DFT results

Q: What does r2SCAN give for tetragonal Ba9Ge4O (I4/m, #87) (remark: without LO-TO splitting)?
A: The maximum zone-center phonon frequency (no LO-TO splitting) is 224 cm^-1.

Task: estimate the r2SCAN result for rhombohedral Cd4ZnS5 (R3m, #160).
Answer: phonon free energy F_ph(50 K) 32 meV/atom, phonon free energy F_ph(100 K) 27 meV/atom, phonon free energy F_ph(200 K) 6 meV/atom, phonon free energy F_ph(298 K) -26 meV/atom, phonon free energy F_ph(600 K) -165 meV/atom and phonon free energy F_ph(1000 K) -409 meV/atom

Task: estimate the r2SCAN result for rhombohedral barium magnesium carbonate (R-3c, #167).
Answer: ν of the strongest IR band 1447 cm^-1, IR intensity of the most intense mode 5028 km/mol, ΣI_IR 7009 km/mol and highest polar LO phonon frequency 1575 cm^-1

Task: estimate the r2SCAN+rVV10 result for orthorhombic Sr2SnS4 (Ama2, #40) (at 300 K).
Answer: phonon frequency at which cumulative κ_lat reaches 50% of the total 41 cm^-1 and phonon frequency at which cumulative κ_lat reaches 90% of the total 139 cm^-1

Task: estimate the HSE06 + SOC result for hole-type charge carriers in monoclinic yttrium pyrogermanate (C2/m, #12).
Answer: thermopower S with 1e+18 carriers/cm³ at 600 K 789 μV K⁻¹, thermopower S with 1e+19 carriers/cm³ at 600 K 591 μV K⁻¹, thermopower S with 1e+20 carriers/cm³ at 600 K 393 μV K⁻¹ and thermopower S with 1e+21 carriers/cm³ at 600 K 202 μV K⁻¹

Task: estimate the r2SCAN result for rhombohedral Mg3InGaO6 (R3m, #160) (remark: signs depend on the cell's orientation).
Answer: r33^el 0.26 pm/V, r22^el 0.07 pm/V, r51^el -0.03 pm/V and r13^el -0.03 pm/V

Task: estimate the r2SCAN result for CaSn2O5 (P-1) (at 300 K).
Answer: 50% quantile of the κ_L-weighted phonon frequency distribution for a 100 nm grain size 89 cm^-1 and 90% quantile of the κ_L-weighted phonon frequency distribution for a 100 nm grain size 290 cm^-1

Task: estimate the r2SCAN+rVV10 result for tetragonal Ba2AuTe2F2 (P-4m2, #115) (at 300 K) (remark: metallic, and in good metals electrons carry most of the heat; the lattice part leaves out scattering by electrons, so may be too high).
Answer: κ_L along a in a single 100 nm grain 1.1 W/(m K), phonon thermal conductivity in the b direction inside one 100 nm grain 1.1 W/(m K) and phonon thermal conductivity in the c direction inside one 100 nm grain 0.65 W/(m K)

Task: estimate the r2SCAN+rVV10 result for rhombohedral TlYSe2 (R-3m, #166).
Answer: rms thermal displacement of Tl atoms parallel to c at 298 K 0.148 Å, rms thermal displacement of Tl atoms normal to the c axis at 298 K 0.149 Å, rms thermal displacement of Y atoms parallel to c at 298 K 0.104 Å, rms thermal displacement of Y atoms normal to the c axis at 298 K 0.089 Å, rms thermal displacement of Se atoms parallel to c at 298 K 0.100 Å and rms thermal displacement of Se atoms normal to the c axis at 298 K 0.097 Å

Q: What does r2SCAN give for cubic Mn3Co20B6 (Fm-3m, #225) (at 300 K)?
A: The phonon frequency at which cumulative κ_lat reaches 50% of the total is 74 cm^-1 and the phonon frequency at which cumulative κ_lat reaches 90% of the total is 166 cm^-1.

Task: estimate the r2SCAN+U and HSE06 result for tetragonal BiNiTaO6 (P42nm, #102).
Answer: static dielectric constant ε_0 22

Task: estimate the r2SCAN result for hexagonal yttrium nitride (P63/mmc, #194).
Answer: high-frequency edge of the phonon DOS 619 cm^-1, highest zone-center longitudinal optical phonon frequency 619 cm^-1, mean phonon frequency 311 cm^-1, Debye temperature θ_D from the average phonon frequency 597 K, widest phononic band gap 0 cm^-1 and zero-point vibrational energy 57.9 meV/atom

Q: What does HSE06 + SOC give for monoclinic Cu2ZnSiTe2S2 (C2, #5)?
A: The intrinsic conductivity normalised by the scattering time τ along the axis of highest σ at 900 K is 0.00021 ×10¹⁸ per Ω m s, the undoped conductivity-to-relaxation-time ratio in the second most conductive principal direction at 900 K is 0.00019 ×10¹⁸ per Ω m s and the undoped electrical conductivity normalised by relaxation time τ (third principal axis, 900 K) is 0.00017 ×10¹⁸ per Ω m s.

Q: What does r2SCAN give for tetragonal KLiS (P4/nmm, #129) (at 600 K)?
A: The 50% quantile of the κ_L-weighted phonon frequency distribution for a 100 nm grain size is 75 cm^-1 and the 90% quantile of the κ_L-weighted phonon frequency distribution for a 100 nm grain size is 184 cm^-1.

Q: What does r2SCAN+U give for tetragonal PtCrSbO6 (P42nm, #102) (at 600 K)?
A: The 50% quantile of the κ_L-weighted phonon frequency distribution for a 100 nm grain size is 109 cm^-1 and the 90% quantile of the κ_L-weighted phonon frequency distribution for a 100 nm grain size is 231 cm^-1.

Task: estimate the r2SCAN+U result for 9R-barium manganite.
Answer: average linear CTE at 1000 K 12.8 ×10⁻⁶ K⁻¹ and average linear CTE at 1300 K 12.9 ×10⁻⁶ K⁻¹